According to r2SCAN, an O atom (bonded to 3 In and 1 Zn; 3.01 Å from the defect) at an O vacancy (charge +2; the missing O was bonded to 3 In; nearest metals In at 2.3 Å, In at 2.6 Å, In at 2.7 Å, Ga at 2.8 Å and Ga at 3.1 Å) in amorphous phase of InGaZnO4 (3 K/ps quench) (remark: such values missed their lab check; a learned potential made the glass) has a nuclear quadrupole coupling constant C_Q of ¹⁷O of -2.86 MHz and a quadrupole asymmetry parameter η of 0.56.

According to transition-state theory on optB88-vdW//r2SCAN+rVV10, (cyclopentadienyl)tris(dimethylamido)hafnium adsorbed on amorphous Si3N4 with 4.3 F and 4.3 NH per nm² (1.16 nm² cell) (remark: not checked against measurements; one patch of a glass that a learned potential made; the adsorbed molecule has a nearly broken bond; the slab has a lower form) has a log10 of the molecular desorption rate constant in s⁻¹ at 150 °C of 9.7 and a log10 of the molecular desorption rate constant in s⁻¹ at 250 °C of 12.1.

According to HSE06-D3(BJ)//r2SCAN+rVV10 with a ωB97M-V cluster correction, the etch step (*Ge)2(*GeCl)GeCl + HCl(g) → (*Ge)2GeCl2 + *GeHCl (HCl breaking the Ge-Ge dimer bond) on Ge(100)-(2×1), with one Cl on each dimer atom (1.28 nm² cell) (remark: r2SCAN+rVV10 missed its lab check on barriers) has an intrinsic barrier from the adsorbed state of 1.76 eV, a transition-state energy relative to the separated reactants of 1.61 eV, an activation energy of the reverse reaction of 1.53 eV and an overall energy barrier (largest energy rise from any state to any later state) of 1.76 eV.

At the TASK level, ZrSi2-type LuGe2 (remark: not checked against measurements) shows a G/A (ballistic) across (111) of 0.644 ×10¹⁵ S/m² and a mean ballistic G/A, averaged over all planes of 0.587 ×10¹⁵ S/m².

According to HSE06 (relaxed in HSE06), substitutional Cl at the O site in a-InGaZnO with In:Ga:Zn = 1:1:2 (where the host O had bonds of 1.97 Å to Zn and 2.12, 2.17 and 2.30 Å to In, Fermi level at the bottom of the conduction band, with respect to 1/2 Cl2 and 1/2 O2) (remark: a learned potential made the glass; not checked against measurements; one site in one model; includes a lasting rearrangement of the glass) has an E^f (q = +1) of 2.10 eV.

At the B2GP-PLYP-D3(BJ)//ωB97X-D3(BJ) level, H⁺ fragment ion production via e⁻ + SiH3(NiPr2) → SiH2(NiPr2) + H⁺ + 2e⁻ in the gas phase (remark: not checked against measurements) shows an E_th (thermochemical, 0 K) of 17.26 eV.

According to PBEsol, Ge_Ni in MnP-type NiSi (remark: not checked against measurements) has a defect relaxation volume of 8.4 Å³, a slope of the defect formation energy versus biaxial strain in the (001) plane (tensile positive) of -176 meV/% and a ∂E_form/∂ε for [100] uniaxial loading with free lateral relaxation, tensile strain positive of 2 meV/%.

At the HSE06 on r2SCAN geometries level, an O atom (neighbours Zn at 1.94 Å (which has 4 O), Zn at 1.95 Å (4 O), In at 2.02 Å (3 O); 2.99 Å from the defect) at an O vacancy holding one H (charge -1; as H on metal; the missing O was bonded to 3 In and 1 Ga; nearest metals In at 2.2 Å, In at 2.2 Å, Ga at 2.6 Å, In at 2.9 Å and In at 3.0 Å) in amorphous In-Ga-Zn oxide (In:Ga:Zn = 4:1:1) (remark: such values missed their lab check; a learned potential made the glass; metals trap two of the electrons, and in HSE06 such forms are almost never as stable as charge +1; includes a lasting rearrangement of the glass; the sign means little, as η is near 1) shows a nuclear quadrupole coupling constant C_Q of ¹⁷O of 4.27 MHz and a quadrupole asymmetry parameter η of 0.99.

At the ωB97M-V//ωB97X-D3(BJ) level, gas-phase dissociative attachment (e + Al(SiH3)Cl2 → SiH3⁻ + AlCl2) (remark: not checked against measurements) shows an E_th (thermochemical, 0 K) of 1.62 eV.

At the r2SCAN-D4//ωB97X-D3(BJ) level, the gas-phase ligand exchange WF6 + Al(CH3)3 → W(CH3)F5 + Al(CH3)2F (remark: not checked against measurements) shows a molar reaction enthalpy Δ_rH at T = 298 K of -20.0 kJ/mol.

At the PBEsol level, interstitial F at the (211) twin boundary in θ-CuAl2 (1.36 solute atoms per nm²) (remark: not checked against measurements; may include another fault beside the boundary) shows a most-stable-site segregation energy, bulk CuAl2 same-site reference, negative when bound of -0.43 eV.

At the CCSD(T)//ωB97X-D3(BJ) level, gas-phase dissociative attachment (e + TiF(NH2) → NH2 + TiF⁻) (remark: not checked against measurements) shows an E_th (thermochemical, 0 K) of 3.11 eV.

According to r2SCAN, Si on Ni's site paired with one Ni vacancy in Ni2Si (space group Pnma) (remark: this method missed its lab check on diffusion in compounds) has an effective energy of formation of the defect at 300 °C, stoichiometric crystal of 3.07 eV.

At the HSE06 on r2SCAN+rVV10 geometries level, polar orthorhombic (Pca21) ZrO2 with Er on 18.8% of the cation sites and compensating vacancies on 4.69% of the O sites (stress-free, one quasi-random Zr26Er6O61 cell, uniform polarization reversal through the tetragonal structure) (remark: not checked against measurements; the polar phase is strongly distorted; a more distorted form of the stress-free polar phase is lower; the tetragonal structure is distorted; the reversed state isn't stable) shows a barrier toward the tetragonal phase of 11.3 meV per formula unit.

At the DD-PBE0 on HSE06 geometries level, Mn_Zn in B4 ZnO (charge +1, spin 2, about Cs symmetry, nucleus: Zn with 4 O at 1.95 to 2.00 Å, 3.32 Å from the atom with the most spin, mean of 2 alike) shows an eQV_zz/h (⁶⁷Zn) of 11.1 MHz and an integrated spin magnetization in the atom's Voronoi volume of 0.007 electrons.

According to HISS, amorphous In-Ga-O (In:Ga = 1:1) containing one interstitial H2 molecule (mean over positions adjacent to cavities, electron chemical potential at the CBM, measured from H2 gas) (remark: a learned potential made the glass; not checked against measurements) has a formation energy of the 0 charge state without dissociation of H2 of 0.23 eV.

According to scalar-relativistic ωB97M-V, an isolated pair of neutral Li and Ba atoms (lowest electronic state found, relative to the separate atoms) (remark: not checked against measurements) has a V(r = 0.8 Å) of 99.46 eV, a V(r = 0.9 Å) of 67.79 eV, a V(r = 1 Å) of 47.71 eV, a V(r = 1.1 Å) of 34.12 eV, a V(r = 1.2 Å) of 24.50 eV and a V(r = 1.3 Å) of 17.59 eV.

According to a collision-limit estimate on CCSD(T)//PBE0-D3(BJ) with Lindemann falloff, the gas-phase reaction SiCl3N(CH3)2 → SiCl3N(CH2)(CH3) + H (remark: not checked against measurements) has a log10 of the upper limit to the rate constant in s⁻¹ at 300 °C in 100 Pa of N2 of -18.1.

According to rev-vdW-DF2 on r2SCAN+rVV10 geometries, a free-standing h-BN monolayer with one CO2 molecule on it and a four-atom pore (one N and its three neighbours removed) whose 6 edge atoms are replaced by O (remark: r2SCAN+rVV10 missed its lab check on the few such cases measured; partly strain, at r2SCAN+rVV10's lattice constant) has a permeation TS energy (gas-phase reference) of 0.48 eV, a penetration barrier relative to the physisorption minimum of 0.69 eV and an energy needed to climb from the intrapore minimum to the highest point on the way through of 0.32 eV.

According to ωB97M-V//ωB97X-D3(BJ), gaseous Mo(EtCp)2H2 (name: bis(ethylcyclopentadienyl)dihydridomolybdenum) has a molybdenum 4d content of the orbital vacated by vertical electron removal of 80 %, a carbon 2p content of the orbital vacated by vertical electron removal of 18 % and a r.m.s. radius of the orbital that loses an electron on vertical ionisation of 1.6 angstrom.

At the optB88-vdW//r2SCAN+rVV10 level, an inhibitor layer of 3-hexyne (bound by hexyne + H* → C6H11*) on amorphous WO3, OH coverage 4.1 nm⁻² (native WOx model) (1.46 nm² supercell) (remark: r2SCAN+rVV10 missed its lab check on layers' densities and losses; one patch of a glass that a learned potential made) shows a reaction energy per newly adsorbed molecule as the surface density rises from 0 to 0.7 molecules/nm² of -1.94 eV, a reaction energy per newly adsorbed molecule as the surface density rises from 0.7 to 1.4 molecules/nm² of -1.95 eV, a reaction energy per newly adsorbed molecule as the surface density rises from 1.4 to 2 molecules/nm² of -1.80 eV, a reaction energy per newly adsorbed molecule as the surface density rises from 2 to 2.7 molecules/nm² of -1.48 eV and a reaction energy per newly adsorbed molecule as the surface density rises from 2.7 to 3.4 molecules/nm² of -0.81 eV.

At the PBEsol + non-self-consistent spin-orbit coupling on rescaled r2SCAN geometries level, a freestanding 0.65 nm thick membrane with (11-20) surface orientation, made of hexagonal MoP (space group P-6m2, No. 187) (4 monolayers) shows an electronic density of states at the Fermi energy, N(E_F) of 0.728 states/(eV atom).

At the CCSD(T)//ωB97X-D3(BJ) level, the formation of RhH(CH2CHCH2)(OH)(CO)2 from Rh(CH2CHCH2)(CO)2 and H2O by gas-phase oxidative addition (remark: the same calculation in ωB97M-V missed its lab check on activation energies; its basis overbinds saddles with such heavy atoms, so the barrier is probably too low) shows a 298 K activation enthalpy for the singlet channel measured from the separated-reactant asymptote of 170.0 kJ/mol.

At the LC-ωPBE-D3(BJ)/SMD//B3LYP-D4 level, the aqueous Si–Ge oxidation reaction between H2O2 and the SiHF2–GeH3 molecular cluster model of SiGe (microsolvated by 3 additional H2O, c(etchant) = 1 mol/L, oxidation in multiple steps) (remark: this method missed its lab check; the change with temperature is unreliable; ωB97M-V's barriers for Ge and SiGe are far above those from measured etch rates) shows a log10 of the Eyring rate constant per bond (s⁻¹) at 80 °C and 1 M etchant of -0.3.